Simulation summary

r2SCAN+rVV10 gives an oxygen interstitial defect (O_i) in rhombohedral antimony telluride (R-3m) a minimum O–Te interatomic distance in charge state 0 of 1.96 Å and a minimum O–Sb interatomic distance in charge state -2 of 2.14 Å.